In-Ga-O in the amorphous phase (In:Ga at. ratio 2:1), O atom (bonded to 2 In and 1 Ga; 2.21 Å from the defect) at an O vacancy (charge 0; the missing O was bonded to 2 In and 1 Ga; nearest metals In at 1.5 Å, In at 1.8 Å, Ga at 1.9 Å, Ga at 3.5 Å and In at 3.6 Å) / DFT (r2SCAN) (remark: such values missed their lab check; a learned potential made the glass) / quadrupole coupling C_Q of ¹⁷O -3.52 MHz / field-gradient asymmetry η 0.86